Relaxed structures from a DFT study of Si on C's site near the interface of SiO2 on the polar faces of 4H-SiC (model 3)

They can include metastable forms and reference structures, such as a clean host or a free molecule. Learned potentials proposed many of the starting structures, and made any amorphous part.

A periodic cell (C181H16O124Si239), relaxed in HSE06:
560
Lattice="10.6704 11.089 0 -11.524 11.089 0 -0.2774 0.1456 26.3739" pbc="T T T"
Si -3.396 11.829 0.51
C 4.097 4.508 0.618
C 3.298 7.486 0.575
C -2.576 8.839 0.605
C -5.647 9.68 0.608
C -4.418 14.906 0.637
C 3.707 15.596 0.624
C 2.857 18.579 0.566
C -0.967 3.007 0.743
C -4.778 6.721 0.748
C 0.363 8.16 0.744
C 5.54 9.653 0.669
C -11.48 11.144 0.748
C -0.269 11.151 0.683
C 7.617 11.889 0.681
C 4.624 12.63 0.717
C -6.593 12.65 0.7
C -1.295 14.186 0.739
C 6.713 14.864 0.682
C 1.928 2.196 0.771
C 1.161 5.221 0.753
C -1.778 5.925 0.813
C 6.316 6.74 0.764
C 8.543 8.967 0.793
C -8.688 10.423 0.84
C 2.477 10.416 0.803
C 1.588 13.309 0.803
C 0.768 16.349 0.758
C -2.215 17.073 0.77
C -0.077 19.269 0.795
Si -6.095 7.961 1.246
Si -1.314 1.263 1.283
Si -2.243 4.224 1.339
Si 2.865 5.754 1.273
Si -3.045 7.165 1.328
Si 5.024 7.96 1.299
Si 2.052 8.665 1.339
Si -0.885 9.433 1.257
Si 7.207 10.182 1.347
Si -6.922 10.909 1.293
Si 4.232 10.892 1.278
Si -1.484 12.438 1.341
Si 6.327 13.128 1.321
Si -4.927 13.232 1.289
Si -7.861 13.866 1.259
Si 3.329 13.862 1.281
Si -2.665 15.344 1.293
Si -5.689 16.11 1.289
Si 5.43 16.084 1.308
Si 2.466 16.854 1.272
Si -3.485 18.3 1.348
Si 0.715 3.507 1.354
Si -0.093 6.452 1.367
Si -3.944 9.931 1.385
Si 0.369 14.647 1.371
Si -0.517 17.558 1.367
Si 1.616 19.754 1.367
Si -1.279 20.537 1.406
Si -9.903 11.639 1.63
Si 1.278 11.628 1.613
C 0.752 3.505 3.242
C -2.234 4.229 3.228
C 2.89 5.74 3.18
C -0.087 6.465 3.247
C -3.074 7.2 3.219
C 5.018 7.949 3.194
C -6.078 7.952 3.169
C 2.05 8.674 3.232
C -0.929 9.426 3.181
C 7.188 10.16 3.225
C -6.924 10.895 3.199
C 4.19 10.891 3.193
C -1.739 12.381 3.229
C 9.316 12.364 3.206
C -4.791 13.113 3.182
C 6.317 13.115 3.207
C -7.803 13.86 3.178
C 3.32 13.859 3.192
C -2.66 15.332 3.193
C -5.66 16.073 3.183
C 5.444 16.075 3.198
C 2.474 16.831 3.182
C -0.515 17.554 3.25
C -3.497 18.306 3.229
C -3.925 10.104 3.252
C 0.347 14.604 3.253
C 1.626 19.759 3.256
C -1.334 20.517 3.283
C -9.902 11.636 3.419
C 1.211 11.634 3.402
Si 2.461 4.012 3.836
Si -3.509 5.47 3.838
Si 4.591 6.222 3.826
Si -1.369 7.703 3.848
Si 6.734 8.435 3.841
Si -2.205 10.644 3.832
Si -5.208 11.374 3.816
Si 5.895 11.386 3.841
Si -3.069 13.604 3.809
Si 8.027 13.595 3.846
Si -6.084 14.35 3.82
Si 5.03 14.351 3.832
Si 2.056 15.105 3.844
Si -3.941 16.566 3.825
Si 4.17 17.317 3.823
Si 0.32 1.797 3.912
Si -0.526 4.742 3.863
Si 1.618 6.955 3.861
Si -4.369 8.402 3.864
Si -7.341 9.171 3.853
Si 3.751 9.176 3.851
Si 0.762 9.885 3.898
Si 8.895 10.652 3.871
Si -8.173 12.143 3.89
Si 2.941 12.138 3.889
Si -0.075 12.894 3.929
Si -0.949 15.832 3.857
Si 1.195 18.04 3.869
Si -1.788 18.789 3.876
Si 0.353 20.976 3.944
C 2.469 4.007 5.735
C -3.508 5.475 5.734
C 4.596 6.22 5.722
C -1.37 7.703 5.747
C -4.37 8.414 5.75
C 6.73 8.431 5.734
C -7.345 9.173 5.75
C 3.746 9.177 5.746
C -2.216 10.645 5.734
C -5.208 11.38 5.718
C 5.888 11.383 5.735
C -3.076 13.602 5.713
C 8.023 13.6 5.741
C -6.073 14.348 5.715
C 5.032 14.348 5.726
C 2.052 15.097 5.741
C -0.943 15.831 5.75
C -3.938 16.565 5.722
C 4.172 17.311 5.724
C 0.33 1.791 5.79
C -0.517 4.746 5.755
C 1.62 6.958 5.753
C 0.761 9.901 5.785
C 8.88 10.648 5.763
C -8.184 12.137 5.772
C 2.917 12.135 5.771
C -0.082 12.882 5.796
C 1.195 18.043 5.76
C -1.795 18.786 5.765
C 0.345 20.991 5.817
Si -4.788 13.109 6.332
Si -2.652 15.332 6.345
Si -5.649 16.075 6.341
Si 5.451 16.077 6.349
Si 0.766 3.519 6.385
Si -2.223 4.244 6.357
Si 2.896 5.727 6.369
Si -0.088 6.473 6.377
Si -3.077 7.198 6.364
Si -6.075 7.936 6.374
Si 5.022 7.94 6.362
Si -9.044 8.671 6.406
Si 2.045 8.675 6.395
Si -0.947 9.417 6.395
Si -3.928 10.144 6.352
Si 7.168 10.149 6.366
Si -6.91 10.894 6.372
Si 4.186 10.894 6.378
Si -9.902 11.644 6.403
Si 1.198 11.638 6.397
Si -1.798 12.372 6.364
Si 9.298 12.373 6.385
Si 6.31 13.111 6.351
Si -7.774 13.866 6.365
Si 3.329 13.865 6.37
Si 0.346 14.61 6.386
Si 2.474 16.817 6.375
Si -0.512 17.556 6.383
Si -3.507 18.29 6.358
Si -1.369 20.505 6.409
C -2.216 4.25 8.238
C -5.225 4.988 8.235
C -3.071 7.204 8.248
C -3.929 10.14 8.244
C -1.799 12.368 8.243
C -4.793 13.106 8.217
C 6.304 13.107 8.232
C -7.782 13.864 8.245
C 3.318 13.862 8.249
C -2.644 15.336 8.226
C -5.653 16.076 8.226
C -3.502 18.292 8.241
C -1.371 1.28 8.258
C 0.77 3.517 8.272
C 2.89 5.728 8.258
C -0.082 6.481 8.27
C -6.079 7.935 8.261
C 5.018 7.936 8.25
C -9.051 8.677 8.295
C 2.042 8.68 8.287
C -0.944 9.422 8.29
C 7.167 10.14 8.253
C -6.922 10.893 8.256
C 4.174 10.892 8.259
C -9.909 11.645 8.296
C 1.19 11.64 8.29
C 0.346 14.606 8.272
C 2.467 16.817 8.264
C -0.506 17.566 8.272
C -1.369 20.509 8.298
Si -3.932 3.754 8.833
Si -3.506 11.87 8.85
Si -4.36 14.841 8.821
Si -0.098 0.058 8.927
Si 2.05 2.286 8.915
Si -0.942 3.004 8.873
Si 4.16 4.492 8.879
Si 1.188 5.244 8.906
Si -1.787 5.981 8.878
Si -4.778 6.714 8.865
Si 6.316 6.713 8.857
Si 3.314 7.442 8.913
Si 0.337 8.201 8.938
Si -2.644 8.918 8.914
Si -5.64 9.659 8.879
Si 5.455 9.657 8.879
Si -8.628 10.404 8.911
Si 2.469 10.402 8.911
Si -0.526 11.147 8.92
Si 7.591 11.87 8.859
Si -6.511 12.627 8.861
Si 4.587 12.625 8.869
Si 1.624 13.371 8.912
Si -1.369 14.091 8.862
Si 3.735 15.58 8.886
Si 0.764 16.331 8.909
Si -2.215 17.068 8.869
Si 2.889 18.53 8.922
Si -0.088 19.286 8.941
Si -3.072 20.004 8.913
C -0.943 2.994 10.75
C -3.93 3.756 10.696
C -4.772 6.718 10.742
C -3.514 11.859 10.723
C 7.582 11.858 10.73
C -6.524 12.627 10.744
C -1.369 14.081 10.741
C -4.357 14.843 10.683
C -5.2 17.805 10.732
C -0.108 0.067 10.835
C 4.149 4.492 10.771
C 1.181 5.248 10.805
C -1.771 5.987 10.762
C 3.304 7.436 10.822
C -2.636 8.909 10.83
C 5.45 9.649 10.764
C -5.646 9.653 10.766
C -8.635 10.41 10.805
C 2.464 10.407 10.805
C -0.535 11.157 10.832
C 4.574 12.623 10.751
C -9.473 13.383 10.821
C 1.626 13.379 10.819
C 3.724 15.581 10.778
C 0.757 16.334 10.807
C -2.198 17.073 10.752
C 2.878 18.525 10.83
C -3.063 19.994 10.825
C 0.342 8.216 10.862
C -0.085 19.3 10.86
Si -2.21 4.25 11.304
Si -5.218 4.989 11.301
Si -4.796 13.111 11.268
Si 6.301 13.11 11.277
Si -2.638 15.336 11.291
Si -5.644 16.075 11.289
Si 0.743 3.523 11.404
Si -3.068 7.162 11.432
Si -6.067 7.92 11.386
Si 5.029 7.917 11.381
Si -3.936 10.143 11.387
Si 7.161 10.138 11.381
Si -6.918 10.897 11.384
Si 4.181 10.891 11.388
Si -9.913 11.654 11.43
Si 1.187 11.65 11.428
Si -1.852 12.384 11.417
Si 9.245 12.383 11.422
Si 0.318 14.607 11.4
Si -3.494 18.247 11.421
Si 2.877 5.707 11.466
Si -0.08 6.484 11.459
Si -9.043 8.702 11.485
Si 2.057 8.7 11.487
Si -0.945 9.445 11.513
Si -7.757 13.871 11.461
Si 3.341 13.87 11.461
Si 2.451 16.796 11.473
Si -0.508 17.568 11.456
Si -1.371 20.528 11.506
C -2.185 4.263 13.126
C -5.239 4.996 13.116
C -4.803 13.09 13.077
C 6.294 13.089 13.086
C -2.613 15.349 13.11
C -5.663 16.08 13.102
C 0.71 3.532 13.283
C -6.067 7.886 13.261
C 5.035 7.879 13.255
C -3.954 10.119 13.268
C 7.145 10.112 13.257
C -6.902 10.894 13.268
C 4.201 10.885 13.273
C -9.918 11.69 13.311
C 1.187 11.685 13.309
C -1.909 12.401 13.345
C 9.185 12.397 13.347
C 0.287 14.614 13.28
C -3.491 18.197 13.342
C 2.868 5.684 13.425
C -0.057 6.5 13.38
C -3.066 7.115 13.358
C -9.016 8.733 13.418
C 2.089 8.73 13.422
C -7.725 13.878 13.444
C 3.375 13.877 13.438
C 2.44 16.775 13.434
C -0.486 17.58 13.378
C -0.943 9.476 13.481
C -1.37 20.555 13.463
Si 0.239 1.81 13.829
Si -2.812 2.663 13.849
Si 6.748 8.35 13.826
Si -4.355 8.358 13.839
Si -5.197 11.435 13.774
Si 5.907 11.427 13.775
Si -0.181 12.892 13.827
Si -3.238 13.753 13.838
Si -0.583 4.775 13.888
Si -3.558 5.271 13.87
Si 4.638 6.135 13.853
Si -7.241 9.172 13.947
Si -8.164 12.119 13.912
Si 2.942 12.118 13.905
Si -5.869 14.396 13.87
Si 5.227 14.397 13.876
Si -1.012 15.85 13.877
Si -3.982 16.358 13.855
Si 4.208 17.232 13.868
Si 2.391 3.925 14.028
Si 1.656 7.006 14.032
Si -1.38 7.695 14.009
Si 3.867 9.16 13.958
Si -10.297 10.005 14.048
Si -2.323 10.682 14.011
Si 8.78 10.667 13.993
Si 1.967 15.01 14.026
Si 1.222 18.098 14.031
Si -1.808 18.777 13.999
Si 0.814 10.002 14.058
C -3.932 3.737 15.092
C -4.355 14.826 15.08
O 0.081 1.899 15.439
O 6.726 8.23 15.448
O -5.076 11.681 15.391
O 6.044 11.652 15.392
O -0.321 12.959 15.438
O -0.897 4.858 15.52
O 4.851 5.895 15.463
H -1.4 7.664 15.491
O -4.396 8.252 15.463
O -8.118 11.924 15.534
O 3.007 11.935 15.526
O -1.338 15.892 15.506
O 4.423 17.014 15.482
H -1.833 18.747 15.481
O 4.25 9.119 15.588
O -6.873 9.159 15.575
O -2.656 10.741 15.65
O 8.466 10.681 15.629
O 2.047 3.657 15.66
O 1.781 7.209 15.669
O -10.123 10.266 15.692
O 1.024 10.253 15.701
O 1.634 14.728 15.656
O 1.329 18.319 15.668
H -3.932 3.731 16.177
H -4.352 14.82 16.165
Si 1.003 2.68 16.503
Si -5.56 8.749 16.472
Si 5.573 8.707 16.477
Si -4.013 11.13 16.477
Si 7.121 11.09 16.46
Si 0.605 13.738 16.5
Si -9.168 11.271 16.576
Si 1.982 11.262 16.579
Si -0.591 4.915 17.108
Si 4.712 5.999 17.061
Si -1.027 15.943 17.09
Si 4.248 17.151 17.076
Si 1.866 6.777 17.227
Si 1.394 17.86 17.219
O 6.312 9.919 17.261
O -4.821 9.951 17.263
O 1.293 12.542 17.318
O -9.835 12.565 17.314
O 0.002 3.46 17.503
O 0.586 5.902 17.494
O 3.176 5.888 17.486
O 5.255 7.476 17.477
O -5.928 7.552 17.486
O 7.498 12.244 17.51
O -0.395 14.513 17.501
O 0.111 16.98 17.452
O 2.708 16.979 17.47
O -3.716 12.259 17.582
O -8.476 10.52 17.811
O 2.728 10.544 17.803
O -6.064 15.861 17.793
O 5.033 16.005 17.873
O -1.767 5.512 18.054
O -2.211 16.477 18.058
O 1.829 7.863 18.425
O 1.336 18.915 18.444
Si 7.152 12.765 18.98
O 6.538 14.254 18.959
Si -4.077 12.65 19.093
O -4.566 14.195 19.149
Si -5.881 15.141 19.233
Si 5.28 15.217 19.259
O -0.59 7.673 19.423
Si -8.653 10.508 19.417
Si 2.564 10.564 19.413
O -1.076 18.644 19.445
Si -1.506 6.321 19.465
Si -1.963 17.272 19.475
Si 0.904 8.249 19.714
O 6.094 11.778 19.719
O -7.156 14.238 19.674
O 4.008 14.327 19.721
Si 0.4 19.263 19.733
O -10.071 9.795 19.823
O 1.141 9.86 19.809
O -5.267 11.752 19.758
O 8.522 12.801 19.843
O -7.418 9.573 19.914
O 3.805 9.658 19.934
O -3.434 17.717 19.941
O -2.958 6.776 19.983
O 2.613 12.062 20.038
O -2.815 12.33 20.023
O -8.604 12.007 20.056
O -5.657 16.318 20.313
O -5.029 5.195 20.42
O -5.321 7.834 20.421
O 5.842 7.9 20.434
O -0.785 5.251 20.453
O -1.238 16.214 20.475
Si -4.835 17.647 20.722
Si -4.336 6.608 20.8
Si -7.857 13.261 20.772
Si 3.372 13.282 20.795
Si -6.454 8.84 20.98
Si 4.76 8.949 21.023
O 1.351 7.68 21.177
O 0.842 18.701 21.198
Si -5.542 11.592 21.34
Si 5.822 11.697 21.324
Si 8.558 12.883 21.452
Si -2.463 12.397 21.614
O -1.844 13.886 21.637
O -5.698 10.054 21.742
O -6.734 12.585 21.741
O 4.548 12.616 21.69
O -8.792 14.15 21.737
O 5.569 10.158 21.757
O -1.457 11.069 21.785
O 2.399 14.092 21.797
Si -1.263 15.358 21.848
O -1.821 3.302 21.924
Si -0.876 4.611 21.931
O -7.354 8.006 21.999
O 3.822 8.102 22.019
O 9.674 11.885 22.05
O 7.128 12.35 22.023
O 2.713 5.7 22.089
O 2.257 16.73 22.083
O -4.202 12.129 22.194
Si 2.459 7.288 22.291
O -4.507 17.507 22.296
Si 1.956 18.303 22.304
O -3.994 6.61 22.388
O 0.564 4.226 22.529
Si 2.171 4.28 22.642
O 0.177 15.237 22.556
Si 1.784 15.304 22.669
O -2.248 16.134 22.849
O -1.543 5.714 22.892
O 8.83 9.679 23.248
Si -1.367 11.012 23.409
Si -3.425 17.053 23.39
Si -2.933 6.199 23.536
Si 9.534 11.12 23.456
O -2.426 12.287 23.494
O 2.058 7.615 23.864
O 1.583 18.642 23.878
O 0.056 11.437 24.015
Si -4.119 12.143 24.031
O -11.183 11.096 24.104
O -2.753 18.357 24.053
O 2.603 4.21 24.217
O -1.889 9.717 24.173
O -5.589 11.311 24.245
O 2.247 15.275 24.234
O -4.294 13.689 24.426
Si -3.352 19.806 24.372
O -3.49 5.029 24.478
O 6.565 8.645 24.529
O 8.627 11.903 24.524
O -2.565 7.382 24.554
O -4.488 9.003 24.623
O -7.088 9.053 24.612
O -6.401 15.016 24.649
O 4.801 15.108 24.647
O -4.14 16.296 24.599
O 4.09 6.344 24.748
O 4.06 9.053 24.672
O 5.985 11.123 24.681
O 6.802 13.566 24.673
O 3.669 17.453 24.752
Si -7.895 7.706 25.029
Si 3.227 7.702 25.041
Si 3.842 4.776 25.119
Si -2.95 8.863 25.094
Si -5.776 9.884 25.077
Si 3.475 15.879 25.123
Si 5.459 9.667 25.19
Si 7.182 12.11 25.206
Si -4.872 14.988 25.163
Si 6.312 14.986 25.199
O -3.47 11.419 25.365
Si 0.537 11.615 25.54
Si -10.684 11.505 25.574
O 1.365 1.987 25.742
O -9.337 10.575 25.801
O 1.84 10.626 25.758
O 1.052 13.166 25.765
O -2.848 20.386 25.787
H -1.209 3.181 26.02
H 0.829 5.354 26.03
H -5.028 6.852 26.027
H 6.068 6.872 26.045
H 0.118 8.259 26.021
H -6.853 12.772 25.977
H 4.344 12.776 25.993
H -1.53 14.303 26.017
H 0.431 16.46 26.036
H -2.03 6.082 26.099
H -2.46 17.251 26.053
H -0.356 19.426 26.073
